Calculated properties

According to r2SCAN meta-GGA, HgInAsSe (space group R3m) has an E_form of -0.34 eV/atom.
At the r2SCAN meta-GGA level, BaYPdNiO₅ (space group P4mm) (under 7.5 GPa pressure) shows a ΔV/V0 of -5.079 %.
At the r2SCAN meta-GGA level, Li₃ZnSc₈Ni₄ (space group I4/mmm) shows a cell parameter a of 6.405 Å, a cell parameter along the c axis of 14.04 Å, a mass density of 3.924 g/cc and a mean nearest-neighbour distance of 2.793 Å.
At the HSE06 hybrid DFT level, In₆WO₁₂ (space group R3̄) (ε_biax = -1.5% in the (112̄0) plane) shows a calculated Eg (direct) of 3.863 eV, a strain energy of 5.147 meV/atom and a direction-averaged in-plane stress σip (positive for tension) of -4.205 GPa.
At the DFT-LDA level, AgAl2Se4 (space group P-42m) (remark: without LO-TO splitting) shows an ω_max(Γ) of 396 cm^-1.
According to AM05, copper sulfate (CuSO₄) (space group I4̄) (in the unit cell of AgSO₄) has a largest local magnetic moment (spin contribution) of 0.549 μ_B. Experiment gives unstrained CuSO4 (Pnma) an ordered moment of 0.83 μB (for Cu, 4.2 K).
According to BEEF-vdW, V4Cr (space group R-3m) has a volume per atom of 13.0 Å³/atom.
According to GGA-PBEsol, CoCuAgAl₃ (space group I4/mmm) has a softest optical mode frequency at q = 0 (negative if unstable) of 77.85 cm^-1.
At the r2SCAN meta-GGA level, Ta₃Cr₂Rh (space group P4/mmm) (in the unit cell of Ta₃Mo₂Rh) shows a DOS within ~0.2 eV of EF of 0.707 states/eV per atom.
According to r2SCAN meta-GGA, FeCoSn₄ (space group I422) has a DOS within ~0.2 eV of EF of 0.514 states/eV per atom, a spin polarization around the Fermi energy of -12.49 % and a largest local magnetic moment (spin contribution) of 2.406 μ_B.
At the HSE06 hybrid DFT level, HfO2 (space group P42/nmc) (-0.8% uniaxial strain along [110]) shows a calculated bandgap energy of 6.36 eV. Experimentally, unstrained HfO2 (phase not stated) has a band gap of 5.5 eV.
At the r2SCAN meta-GGA level, Mn₂Co₃Pt₂Ni (space group I4̄m2) (remark: doubtful) shows a volume per atom of 12.9 Å³/atom.
At the rev-vdW-DF2 level, SnGe₆Se₃Te₄ (space group R3m) shows a volume per atom of 26.2 Å³/atom.
At the r2SCAN meta-GGA level, LiGa₂PSe₂ (space group I4̄m2) shows a mass density of 4.196 g/cc, a mean nearest-neighbour distance of 2.410 Å, a cell parameter a of 3.893 Å, a cell parameter along the c axis of 17.51 Å and a mean distance d_avg of the 4 nearest atoms from the Li site of 2.510 Å.
At the HSE06+BSE level, KTlBa2Br6 (space group R3) shows an Eb^exc of the direct-exciton ground state of 1.057 eV, an excitation energy of the lowest-lying bright excitonic state of 4.186 eV and a refractive index at 589 nm including excitonic effects of 1.981.
According to rVV10, VS₃ (space group P1̄) ([100], [010] shear strain component = +3%) has a net magnetization of 0.00 μ_B/atom.